Simulation summary

Within transition-state theory on r²SCAN+rVV10 (no better than guessing on published processes), the initial uptake of WCl5 after the inhibitor acetylacetone (enol) (100 Pa; a layer with a one-molecule gap in each cell wherever it stays) on clean tungsten (110) versus OH-terminated amorphous SiO2 (4.1 OH/nm²) (partial pressure of the precursor: 10 Pa) (remark: this method missed its lab check on sticking probabilities; first steps on ideal surfaces, not a film's selectivity; one patch of a glass that a learned potential made; the slab has a lower form; this approach missed its lab check on selectivity; uptake on W(110) may be too high) is found to have a log10 of the uptake rate on W(110) over that on SiO2 (250 °C) of 0.1, a log10 of the uptake rate on W(110) over that on SiO2 (400 °C) of 0.7 and a log10 of the uptake rate on W(110) over that on SiO2 (550 °C) of 1.2.